Computed values

Within one-shot HSE06 on r²SCAN+rVV10 orbitals and geometries, an unsupported (011) nanosheet comprising 8 cationic layers of orthorhombic Pca21-HfO2 (polar axis along c, 1 HCl adsorbed on each surface per 37 Å² cell) (remark: not checked against measurements; includes the effect of the field from its faces' net charge; the bare film is only metastable; it may have no barrier to the lower form; only metastable) is found to have a binding energy per adsorbed HCl relative to the pristine film (negative for favorable binding) of -2.282 eV.

Within r²SCAN+rVV10, a free-standing (110) slab of tetragonal (P42/nmc) ZrO2 with 8 cation layers (top and bottom surfaces each with 2 H2O added per 26 Å², Miller indices of the 3.6 × 3.6 × 5.2 Å cell) (remark: this method missed its lab check; the bare film is only metastable) is found to have a binding energy per adsorbed H2O relative to the pristine film (negative for favorable binding) of -1.872 eV.

a free-standing (100) slab of tetragonal (P42/nmc) Hf0.5Zr0.5O2 with 8 cation layers (hkl relative to a 3.6 Å × 3.6 Å × 5.2 Å cell, alternating Hf and Zr cation planes, each surface covered with 3 NH3 per 37 Å² cell) was studied in one-shot HSE06 on r²SCAN+rVV10 orbitals and geometries (remark: not checked against measurements; the bare film is only metastable), where its binding energy per adsorbed NH3 relative to the pristine film (negative for favorable binding) equals -0.923 eV.